Simulation summary

r2SCAN meta-GGA run on Cu₄TiMg [F-43m, cubic], Hf substitutional on Ti (HfTi), 1 in 4 finished: substitution energy = -0.47 eV
DFT (PBEsol) run on AuSnBi [F-43m], (110) surface, 9.7 Å film (remark: doubtful: the k-mesh, or the interpolation on it, may be too coarse) finished: work function = 4.31 eV
HISS run on AsTe₂ [P-3m1, trigonal], (10-11) facet, 15.0 Å film finished: calculated band gap = 0.00 eV
DFT-LDA run on TiNaCsO₃ [Cmcm, orthorhombic], S substitutional on O (SO) (6-fold site), 1 in 18 (remark: doubtful: it includes the strain energy of another functional's geometry) finished: substitution energy = 3.84 eV
DFT (PBEsol) run on ordered Mg₁.₅Zn₀.₅Au [P4/mmm, tetragonal], Pt substitutional on Au (PtAu), 1 in 16 finished: substitution energy = -0.45 eV
r2SCAN meta-GGA run on LaCa₄ [R-3m, rhombohedral], (11-20) facet, 7.6 Å film finished: density of states within about 0.2 eV of the Fermi level = 1.228 states/eV per atom
DFT-LDA run on CaAu3Sn3 [P21/m], (010) surface, 9.4 Å film finished: density of states within about 0.2 eV of the Fermi level = 0.393 states/eV per atom
HSE06+D3 run on LiTlCl4 [C2/m], sheet, 1 layer finished: calculated band gap = 3.67 eV
r2SCAN meta-GGA run on AlGa₆PAs₆ [R3m, rhombohedral], neutral Ga vacancy (VGa) (site 6 of 6), 42-atom cell, from the pure elements (remark: doubtful) finished: formation energy = 3.74 eV
HSEsol run on ordered Cd₀.₂₅Hg₀.₇₅Se [I-42m, tetragonal] finished: calculated band gap = 0.16 eV
DFT (PBEsol) run on ordered YPTe₀.₇₅Se₀.₂₅ [Cm, monoclinic] finished: volume = 22.5 Å³ per atom
SevenNet-l3i5 (machine-learned potential) run on CuRbO₂ [Cmcm, orthorhombic], (100) facet, 9.7 Å film finished: surface energy = 0.20 J/m²